Computed values

formula	theory	remark	thermochemical threshold energy at 0 K [eV]
gas-phase dissociative electron attachment e⁻ + GeMe3(NEt2) → GeMe3 + NEt2⁻	PBE0-D3(BJ)//ωB97X-D3(BJ)	not checked against measurements	2.44
dissociative electron attachment to gas-phase TiCl3(OH) yielding Cl⁻ and TiCl2(OH)	B2GP-PLYP-D3(BJ)//ωB97X-D3(BJ)	not checked against measurements	0.51